Calculated properties

Formula	Space group	System	Theory	Remark	Result
Mg2LaNbN4	Pmn21, #31	-	optB88-vdW	-	calculated maximum gap around the Fermi energy 2.463 eV; calculated electronic gap between occupied and empty levels 2.463 eV
Sr2Bi2O5	P21/c, #14	Zn on the Bi site (ZnBi), 1 out of 8	MS1	doubtful: it includes the strain energy of another functional's geometry	substitution energy E_sub 1.3 eV
Ta5Co(100) surface	C2/m, #12	film thickness 4.8 Å	PBEsol+DMFT	-	calculated band gap 0.0 eV
Mg7Pt2Au2	Imm2, #44	Li on the Mg site (LiMg) (next to 1 Au, 8 Mg and 3 Pt), 2.86% Li-doped	HSE12	-	average DOS within approximately ±0.4 eV of the Fermi level 0.276 states/eV per atom